First-principles data

When the complex formed by zirconium at the hafnium position and yttrium at the hafnium position in polar orthorhombic HfO<sub>2</sub> (space group Pca2<sub>1</sub>) (charge 0, spin 1/2, about C1 symmetry, nucleus: Y with 7 O at 2.15 to 2.43 Å, part of the defect, 4.67 Å from the atom with the most spin) is calculated with DD-PBE0 on HSE06 geometries (remark: the electron may be partly the host's own; the isotropic part lacks core polarization), the ⁸⁹Y Fermi contact coupling a<sub>iso</sub> is -2.56 MHz and the anisotropic ⁸⁹Y hyperfine parameter b (A∥ = a + 2b) is -1.65 MHz.
We ran DD-PBE0 on HSE06 geometries on N on O's site next to a vacancy of O in cubic Y2O3 (space group Ia-3) (charge 0, spin 1/2, about C1 symmetry, nucleus: Y with 5 O at 2.22 to 2.30 Å, with the most spin) (remark: hardly checked against measurements for such a metal; the orbital term is left out, and may be large; the isotropic part lacks core polarization) and found that its ⁸⁹Y Fermi contact coupling a<sub>iso</sub> is -71.8 MHz and its anisotropic ⁸⁹Y hyperfine parameter b (A∥ = a + 2b) is -6.63 MHz.